rhombohedral MgCd₃S₄ (space group #160), biaxially strained by -1.5% in the (10-10) plane; HSE06; calculated minimum direct energy gap 2.438 eV; strain energy per atom 2.974 meV/atom; half-trace of the in-plane stress tensor (compression negative) -1.280 GPa